Relaxed structures from a DFT study of F on C's site next to vanadium (V, which isn't a vacancy) on Si's site in SiC (P63mc); 4H polytype, on the hexagonal site of C and the quasi-cubic site of Si

They can include metastable forms, forms that only their symmetry keeps from distorting, and reference structures, such as a clean host or a free molecule. Many lattices were held, and may come from another functional. Learned potentials proposed many of the starting structures, and made any amorphous part.

A supercell with the defect (79 C, 1 F, 79 Si and 1 V atoms, charge +2, net moment 2 μB), relaxed in HSE06:
160
Lattice="-6.1558 10.6622 0 7.6948 -2.6655 -10.0772 -12.3116 -5.3311 0" pbc="T T T"
Si -4.618 -2.665 -10.074
Si 1.543 -2.665 -10.075
Si -3.076 -0.003 -10.073
Si 0.001 -0.004 -10.071
Si 3.083 -0.004 -10.074
Si 1.533 2.663 -10.076
C -6.157 -5.333 -8.19
C -3.079 -5.331 -8.182
C -7.695 -2.672 -8.199
C -4.618 -2.665 -8.184
C -1.539 -2.665 -8.19
C 1.541 -2.665 -8.186
C 4.617 -2.665 -8.189
C -6.145 0.004 -8.197
C -3.073 0.003 -8.187
C 0.001 0 -8.187
C 3.079 0 -8.187
C -10.787 2.675 -8.2
C -7.688 2.674 -8.189
C -4.618 2.667 -8.186
C -1.539 2.666 -8.188
C 1.537 2.659 -8.197
C -6.155 5.331 -8.186
C -3.082 5.332 -8.189
C -0.013 5.334 -8.2
C -9.235 -0.01 -8.15
Si -9.241 1.783 -7.944
Si -4.622 -6.2 -7.57
Si -6.156 -3.555 -7.559
Si -3.077 -3.545 -7.559
Si 0 -3.548 -7.564
Si -7.65 -0.914 -7.558
Si -4.605 -0.89 -7.557
Si -1.536 -0.89 -7.558
Si 1.539 -0.889 -7.558
Si 4.613 -0.888 -7.56
Si -6.142 1.767 -7.576
Si -3.074 1.775 -7.561
Si -0.004 1.771 -7.554
Si 3.076 1.776 -7.558
Si -4.616 4.446 -7.561
Si -1.551 4.44 -7.558
Si 1.489 4.416 -7.556
Si -7.694 4.464 -7.573
Si -3.082 7.107 -7.561
Si -0.019 7.096 -7.573
C -7.696 -6.223 -5.663
C -9.236 -3.557 -5.664
C -6.147 -3.565 -5.665
C -3.077 -3.558 -5.663
C -10.88 -0.951 -5.706
C -7.588 -0.948 -5.706
C -4.593 -0.887 -5.663
C -1.537 -0.895 -5.664
C 1.539 -0.89 -5.663
C -12.308 1.769 -5.67
C -6.168 1.765 -5.672
C -3.077 1.772 -5.666
C -0.012 1.755 -5.662
C -4.624 4.443 -5.661
C -1.564 4.443 -5.663
C -10.774 4.452 -5.668
C -7.697 4.457 -5.668
C -6.156 7.118 -5.666
C -3.082 7.104 -5.664
F -9.416 1.99 -5.604
V -9.229 0.004 -5.103
Si -6.178 -5.313 -5.034
Si -7.69 -2.679 -5.038
Si -4.615 -2.664 -5.039
Si -1.541 -2.661 -5.039
Si -6.132 -0.033 -5.027
Si -3.063 -0.005 -5.038
Si -0.002 -0.009 -5.041
Si 3.073 0.002 -5.042
Si 1.524 2.649 -5.042
Si -4.575 2.676 -5.03
Si -1.535 2.664 -5.04
Si -10.972 2.788 -4.96
Si -3.082 5.333 -5.035
Si -0.02 5.304 -5.032
Si -9.24 5.352 -5.023
Si -6.124 5.37 -5.032
Si -4.615 8.005 -5.041
Si -1.565 8.002 -5.036
Si -7.397 2.848 -4.912
C -4.617 -2.665 -3.151
C -3.075 0 -3.151
C -1.538 2.666 -3.152
C -7.696 7.996 -3.15
C -9.232 -5.331 -3.149
C -10.773 -2.666 -3.15
C -7.694 -2.666 -3.148
C -12.316 0 -3.147
C -9.232 0.004 -3.076
C -6.149 0 -3.146
C 0 -0.003 -3.149
C -13.85 2.664 -3.149
C -10.768 2.664 -3.148
C -7.696 2.665 -3.138
C -4.614 2.665 -3.148
C -12.311 5.331 -3.148
C -9.234 5.334 -3.148
C -6.154 5.334 -3.146
C -3.08 5.331 -3.147
C -4.617 7.996 -3.15
Si -10.773 -4.439 -2.533
Si -7.695 -4.436 -2.525
Si -12.309 -1.78 -2.52
Si -9.233 -1.776 -2.515
Si -6.155 -1.78 -2.518
Si -3.079 -1.775 -2.522
Si -13.851 0.885 -2.516
Si -10.772 0.869 -2.505
Si -7.691 0.864 -2.502
Si -4.61 0.883 -2.515
Si -1.539 0.89 -2.53
Si -15.391 3.556 -2.528
Si -12.329 3.565 -2.503
Si -9.237 3.574 -2.509
Si -6.122 3.571 -2.49
Si -3.068 3.555 -2.517
Si -10.775 6.228 -2.516
Si -7.693 6.228 -2.515
Si -4.61 6.225 -2.52
Si -6.157 8.885 -2.53
C -10.772 -4.441 -0.629
C -12.31 -1.776 -0.621
C -9.233 -1.785 -0.613
C -6.155 -1.775 -0.622
C -13.851 0.889 -0.622
C -10.779 0.893 -0.613
C -7.685 0.893 -0.613
C -4.614 0.89 -0.622
C -1.547 0.894 -0.63
C -15.387 3.552 -0.624
C -12.307 3.556 -0.621
C -9.231 3.552 -0.626
C -6.153 3.553 -0.616
C -3.077 3.553 -0.625
C -13.84 6.224 -0.625
C -10.77 6.221 -0.623
C -7.695 6.219 -0.624
C -4.617 6.213 -0.619
C -9.236 8.887 -0.628
C -6.157 8.883 -0.625
Si -0.017 0.009 -0.059
Si -15.377 5.34 -0.057
Si -10.772 -2.661 -0.005
Si -7.693 -2.66 -0.002
Si -9.234 -0.001 -0.006
Si -3.084 -0.002 -0.006
Si -13.843 2.661 -0.008
Si -1.54 2.67 -0.006
Si -12.304 5.333 -0.002
Si -9.234 5.331 0
Si -3.074 5.323 -0.004
Si -10.775 7.998 -0.003
Si -7.707 7.995 -0.01
Si -4.619 7.982 -0.04
